formula  case  method  remark  result
AlCl3 adsorbed on the Mo(321) surface  -  r2SCAN+rVV10//rev-vdW-DF2  the same calculation in rev-vdW-DF2 missed its lab check; some starts fell apart, so it may be short-lived  adsorption energy (negative if bound) -3.89 eV; formation energy (against Al(s), HCl(g) and H2(g)) -7.01 eV
zinc blende BN  substitutional Cu on the B site, ground-state structure at each charge state q  r2SCAN  not checked against measurements  lowest principal value of the elastic dipole (positive if it expands the crystal) (charge -1, Fermi level at the valence band top) 17.7 eV; middle principal value of the elastic dipole (positive if it expands the crystal) (charge -1, Fermi level at the valence band top) 25.5 eV; highest principal value of the elastic dipole (positive if it expands the crystal) (charge -1, Fermi level at the valence band top) 25.5 eV
gaseous SiH2FI  name: fluoroiodosilane  binary-encounter-Bethe (BEB) theory on Hartree-Fock orbitals with an ωB97M-V threshold  not checked against measurements  peak total electron-impact ionization cross section 9.19 Å²; electron energy at the peak of the ionization cross section 65 eV
amorphous ternary oxide containing gallium and zinc in a mole ratio of 1 to 1  Ga atom (with a share of the trapped electrons; neighbours O at 1.93, 1.94 and 1.95 Å; nearest metal Zn at 2.51 Å; 1.57 Å from the defect) at an O vacancy (charge 0; the missing O was bonded to 2 Ga and 1 Zn; nearest metals Zn at 1.6 Å, Ga at 1.6 Å, Ga at 2.7 Å, Zn at 3.7 Å and Ga at 3.7 Å)  HSE06 ΔSCF on r2SCAN geometries  not checked against measurements; a learned potential made the glass  core-level Ga 2p binding-energy shift (relative to its element's mean in the defect-free film) -0.56 eV